Simulation summary

mBEEF run on tetragonal neptunium sulfide NpS2 [P4/nmm] finished: density of states N(E) averaged over approximately E_F ± 0.2 eV = 1.802 states/eV per atom, spin polarization ratio near the Fermi energy = 87.78 %, highest spin magnetic moment among all atomic sites = 3.728 μ_B